{"compound": "CaMg₃O₄", "space_group": "Cmmm, no. 65", "system": "holes", "method": "HSE06 + spin-orbit coupling", "300 K Seebeck coefficient when doped to 1e+18 carriers per cubic centimeter [μV K⁻¹]": 588, "300 K Seebeck coefficient when doped to 1e+19 carriers per cubic centimeter [μV K⁻¹]": 392, "300 K Seebeck coefficient when doped to 1e+20 carriers per cubic centimeter [μV K⁻¹]": 215, "300 K Seebeck coefficient when doped to 1e+21 carriers per cubic centimeter [μV K⁻¹]": 104}
{"compound": "YPaS₄", "space_group": "C2/m, no. 12", "system": "calculated at 300 K", "method": "r2SCAN+rVV10", "cubic anharmonic force as a percentage of the harmonic force at classical thermal displacements": 18, "percentage share of four-phonon interactions in the scattering of heat-conducting phonons": 13, "percentage of lattice thermal conductivity from wave-like tunnelling": 1}
{"compound": "Rb6HgS4", "space_group": "P63mc", "method": "r2SCAN and r2SCAN+rVV10", "ε(0)": 7.5}
{"compound": "C₇H₆N₄Zn", "space_group": "C2/c, no. 15", "method": "r2SCAN+rVV10", "F_vib(50 K) [meV/atom]": 197, "F_vib(100 K) [meV/atom]": 196, "F_vib(200 K) [meV/atom]": 191, "F_vib(298 K) [meV/atom]": 182, "F_vib(600 K) [meV/atom]": 136, "F_vib(1000 K) [meV/atom]": 38}
{"compound": "YAlTiO₅", "space_group": "Pbam, no. 55", "method": "r2SCAN", "Froehlich coupling parameter of the electron polaron": 3.20, "polaron binding energy for electrons [meV]": 266, "electron polaron effective mass [m₀]": 3.8, "Fröhlich coupling constant α for holes": 6.19, "average LO phonon energy [meV]": 80}
{"compound": "BiCoIrO₆", "space_group": "P4₂nm, no. 102", "system": "calculated at 300 K", "method": "r2SCAN+U", "lattice thermal conductivity (κl) along [100] [W m-1 K-1]": 10, "lattice contribution to the b-axis thermal conductivity [W m-1 K-1]": 10, "c-axis lattice thermal conductivity [W m-1 K-1]": 11}
{"compound": "Cd₄BeS₅", "space_group": "I-4, no. 82", "system": "holes", "method": "r2SCAN + spin-orbit coupling", "600 K Seebeck coefficient when doped to 1e+18 carriers per cubic centimeter [μV K⁻¹]": 708, "600 K Seebeck coefficient when doped to 1e+19 carriers per cubic centimeter [μV K⁻¹]": 510, "600 K Seebeck coefficient when doped to 1e+20 carriers per cubic centimeter [μV K⁻¹]": 315, "600 K Seebeck coefficient when doped to 1e+21 carriers per cubic centimeter [μV K⁻¹]": 135}
{"compound": "Eu4OCl6", "space_group": "P63mc", "system": "at 300 K", "method": "r2SCAN+rVV10", "phonon frequency below which 50% of the heat is carried [cm⁻¹]": 26, "phonon frequency below which 90% of the heat is carried [cm⁻¹]": 80}
{"compound": "beta-magnesium dichloride", "space_group": "P-3m1, no. 164", "system": "electrons", "method": "HSE06 + spin-orbit coupling", "300 K Seebeck coefficient when doped to 1e+18 carriers per cubic centimeter [μV K⁻¹]": -367, "300 K Seebeck coefficient when doped to 1e+19 carriers per cubic centimeter [μV K⁻¹]": -180, "300 K Seebeck coefficient when doped to 1e+20 carriers per cubic centimeter [μV K⁻¹]": -52}
{"compound": "Ni₂ZrSnO₆", "space_group": "R3, no. 146", "method": "r2SCAN+U and HSE06", "max. longitudinal piezo coefficient e [C/m2]": 0.68, "maximum longitudinal piezoelectric strain coefficient [pC/N]": 3.3, "maximum shear piezoelectric response d_shear [pC/N]": 6.5, "hydrostatic piezoelectric strain coefficient (magnitude) [pC/N]": 1.8, "maximum longitudinal piezoelectric voltage coefficient [mV m/N]": 27.0, "highest electromechanical coupling constant K² (thickness mode) [%]": 1.3}
{"compound": "half-Heusler VRuSb", "system": "calculated at 600 K", "method": "r2SCAN", "median MFP of heat-carrying phonons [nm]": 27, "median group velocity of heat-carrying phonons [km s⁻¹]": 2.5, "median relaxation time τ of the heat carriers [ps]": 9.0}
{"compound": "BaAlGe", "space_group": "P-6m2", "method": "r2SCAN", "frequency of the highest phonon mode [cm⁻¹]": 343, "mean phonon frequency [cm⁻¹]": 146, "Debye temp. (from avg. phonon frequency) [K]": 279, "max. phononic bandgap width [cm⁻¹]": 108, "zero-point vibrational energy [meV/atom]": 27.1, "isochoric specific heat capacity (298 K) [J/(g K)]": 0.298}
{"compound": "NdMg12", "space_group": "I4/mmm", "method": "r2SCAN", "superconducting Tc at mu* = 0.10 in the absence of 4f moments [K]": 0.00, "superconducting Tc at mu* = 0.16 in the absence of 4f moments [K]": 0.00}
{"compound": "wurtzite GaSb", "space_group": "P63mc", "method": "r2SCAN+rVV10", "isochoric specific heat capacity (298 K) [J/(g K)]": 0.248}
{"compound": "cesium tetrahydroaluminate", "space_group": "Pnma, no. 62", "method": "r2SCAN", "rms atomic displacement of cesium per Cartesian direction at 0 K [Å]": 0.057, "rms atomic displacement of aluminum per Cartesian direction at 0 K [Å]": 0.079, "rms atomic displacement of hydrogen per Cartesian direction at 0 K [Å]": 0.184}
{"compound": "GaCrF₆", "space_group": "R-3, no. 148", "system": "calculated at 600 K", "method": "r2SCAN+U", "median MFP of heat-carrying phonons [nm]": 13, "median group velocity of heat-carrying phonons [km s⁻¹]": 3.4, "median relaxation time τ of the heat carriers [ps]": 3.5}